First-principles data

We ran HSE06 on tetragonal SrBr$_2$F$_8$ [No. 82] and found that its calculated E$_g$ is 5.14 eV. When orthorhombic CeCoB$_4$ [No. 65] is calculated with HSE06, the calculated E$_g$ is 0.00 eV. We ran HSE06 on cubic MgFe$_2$O$_4$ (magnesium ferrite) [No. 220] and found that its calculated E$_g$ is 3.43 eV. We ran r2SCAN+U on monoclinic NiWSiO$_6$ [No. 9] and found that its calculated E$_g$ is 3.27 eV.